Simulation summary

vacancy-compensated Sc-doped HfO₂ in the antipolar Pbca structure, 12.5% Sc on cation sites, 3.12% V_O on O sites, no applied stress, one SQS realization with cell contents Hf₂₈Sc₄O₆₂ by DFT-r2SCAN (remark: not checked against measurements) -> relative energy with respect to the ferroelectric Pca2_1 phase -9.2 meV per formula unit
tetragonal (P42/nmc) Hf0.5Zr0.5O2 with S on 3.12% of the anion sites, no applied stress, one SQS realization with cell contents Hf₁₆Zr₁₆O₆₂S₂ by HSE06 on r2SCAN+rVV10 geometries (remark: the same calculation in r2SCAN+rVV10 missed its lab check; the tetragonal cell is distorted, and is tetragonal only on average) -> relative energy with respect to the ferroelectric Pca2_1 phase 45.2 meV per formula unit
Mn-doped tetragonal (P42/nmc) Hf₀.₅Zr₀.₅O₂ with Mn on 6.25% of cation sites and compensating vacancies on 3.12% of O sites, no applied stress, one SQS realization with cell contents Hf₁₅Zr₁₅Mn₂O₆₂ by HSE06 on r2SCAN+rVV10 geometries (remark: the same calculation in r2SCAN+rVV10 missed its lab check) -> relative energy with respect to the ferroelectric Pca2_1 phase 12.4 meV per formula unit
non-polar orthorhombic (Pbcn) HfO2 with Pb on 9.38% of the cation sites and compensating vacancies on 4.69% of the O sites, stress-free, one quasi-random Hf29Pb3O61 cell by DFT-r2SCAN (remark: not checked against measurements) -> relative energy with respect to the ferroelectric Pca2_1 phase 36.3 meV per formula unit
Ga-Ta co-doped Pbcn Hf₀.₅Zr₀.₅O₂ (3.12 cat.% Ga, 3.12 cat.% Ta), no applied stress, one SQS realization with cell contents Hf₁₅Zr₁₅GaTaO₆₄ by DFT-r2SCAN (remark: not checked against measurements) -> relative energy with respect to the ferroelectric Pca2_1 phase 26.5 meV per formula unit
monoclinic (P21/c) HfO₂ with Ta on 3.12% of cation sites and N on 1.56% of anion sites, no applied stress, one SQS realization with cell contents Hf₃₁TaO₆₃N by HSE06 on r2SCAN+rVV10 geometries (remark: not checked against measurements) -> relative energy with respect to the ferroelectric Pca2_1 phase -73.5 meV per formula unit
monoclinic P21/c ZrO₂ doped with 12.5% Ti on the cation sites, no applied stress, one SQS realization with cell contents Zr₂₈Ti₄O₆₄ by DFT (LDA) (remark: not checked against measurements) -> relative energy with respect to the ferroelectric Pca2_1 phase -46.2 meV per formula unit
Ca-doped tetragonal (P42/nmc) Hf₀.₅Zr₀.₅O₂ with Ca on 9.38% of cation sites and compensating vacancies on 4.69% of O sites, no applied stress, one SQS realization with cell contents Zr₁₅Hf₁₄Ca₃O₆₁ by DFT-PBEsol (remark: the same calculation in r2SCAN+rVV10 missed its lab check; a more distorted form of the stress-free polar phase is lower; the tetragonal cell is distorted, and is tetragonal only on average; nearer to cubic than to tetragonal) -> relative energy with respect to the ferroelectric Pca2_1 phase -77.0 meV per formula unit
vacancy-compensated Y-doped Hf₀.₅Zr₀.₅O₂ in the antipolar Pbca structure, 12.5% Y on cation sites, 3.12% V_O on O sites, no applied stress, one SQS realization with cell contents Hf₁₄Zr₁₄Y₄O₆₂ by r2SCAN+rVV10 (remark: not checked against measurements) -> relative energy with respect to the ferroelectric Pca2_1 phase -2.3 meV per formula unit
Hf₀.₅Zr₀.₅O₂ in the tetragonal P42/nmc phase with 12.5% tin substitution on the cation sublattice, no applied stress, one SQS realization with cell contents Hf₁₄Zr₁₄Sn₄O₆₄ by r2SCAN+rVV10 (remark: this method missed its lab check) -> relative energy with respect to the ferroelectric Pca2_1 phase 44.1 meV per formula unit
non-polar orthorhombic (Pbcn) HfO2 with Ba on 3.12% of the cation sites and compensating vacancies on 1.56% of the O sites, stress-free, one quasi-random Hf31BaO63 cell by r2SCAN+rVV10 (remark: not checked against measurements) -> relative energy with respect to the ferroelectric Pca2_1 phase 73.1 meV per formula unit
Fe-doped tetragonal (P42/nmc) HfO₂ with Fe on 12.5% of cation sites and compensating vacancies on 3.12% of O sites, no applied stress, one SQS realization with cell contents Hf₂₈Fe₄O₆₂ by DFT (LDA) (remark: the same calculation in r2SCAN+rVV10 missed its lab check; the tetragonal cell is distorted, and is tetragonal only on average) -> relative energy with respect to the ferroelectric Pca2_1 phase -26.7 meV per formula unit
monoclinic (P21/c) Hf0.5Zr0.5O2 with Sm on 6.25% of the cation sites and compensating vacancies on 1.56% of the O sites, stress-free, one quasi-random Hf15Zr15Sm2O63 cell by DFT-PBEsol (remark: not checked against measurements) -> relative energy with respect to the ferroelectric Pca2_1 phase -40.4 meV per formula unit
ZrO₂ in the tetragonal P42/nmc phase with 6.25% silicon substitution on the cation sublattice, no applied stress, one SQS realization with cell contents Zr₃₀Si₂O₆₄ by DFT-PBEsol (remark: the same calculation in r2SCAN+rVV10 missed its lab check) -> relative energy with respect to the ferroelectric Pca2_1 phase -33.2 meV per formula unit
antipolar Pbca phase of ZrO₂ with Gd and Ta substituted on 12.5% and 12.5% of the cation sites, respectively, no applied stress, one SQS realization with cell contents Zr₂₄Gd₄Ta₄O₆₄ by DFT-PBEsol (remark: not checked against measurements) -> relative energy with respect to the ferroelectric Pca2_1 phase -8.5 meV per formula unit
monoclinic P21/c ZrO₂ doped with 6.25% Ti on the cation sites, no applied stress, one SQS realization with cell contents Zr₃₀Ti₂O₆₄ by r2SCAN+rVV10 (remark: not checked against measurements) -> relative energy with respect to the ferroelectric Pca2_1 phase -37.0 meV per formula unit